Computed values

ScPaSe4 (R-3m) by r2SCANh -> computed electronic band gap 1.2 eV
Zn5In2Te8 (I-4m2) by HSE06 -> ΔHf -0.6 eV/atom
Mg2SnSiP4 (I-4) by a model fitted to full electron-phonon transport (PBEsol, on bands fitted to HSE06's, with spin-orbit coupling) -> highest direction-averaged electron power factor (PF), modelled by a fit to full matrix elements 11 μW/(cm K²)
Sc2NiGe (P21/m) by PBEsol -> net spin moment 0.0 μB/atom